formula  symmetry  system  functional  remark  result
Hf₂Mo₂Se₅Te₃  P3m1, #156  -  optB88-vdW  -  D(E) averaged from about 0.4 eV below to about 0.4 eV above EF 0.405 states/eV per atom
LuFeO3  P63cm  -0.8% uniaxial strain along [0001]  DFT (PBE)  doubtful  D(E) averaged from about 0.4 eV below to about 0.4 eV above EF 0.518 states/eV per atom; spin polarisation near the Fermi level -9.88 %
Ti3CuAl2  P2/m  +4.5% shear strain between [001] and [010]  DFT (PBEsol)  -  D(E) averaged from about 0.4 eV below to about 0.4 eV above EF 0.957 states/eV per atom; elastic strain energy 6.208 meV atom⁻¹; shear stress component 2.918 GPa
Sr2FeOsO6  I4/mmm  -  r2SCAN meta-GGA  doubtful  D(E) averaged from about 0.4 eV below to about 0.4 eV above EF 0.262 states/eV per atom; maximum local spin moment 4.059 Bohr magnetons